Within AM05, Sr₂TiNbO₆ in I4/m is found to have a computed E_gap of 0.00 eV.